CdPbS2 [P-6m2, no. 187] by r2SCAN+rVV10 -> lattice constant a 4.169 Å, lattice constant c 16.60 Å, density 5.100 g/cm³, mean distance to the nearest neighbour 2.579 Å
C12InLi [P6/mmm, no. 191] by GGA-PBE -> lattice constant a 4.291 Å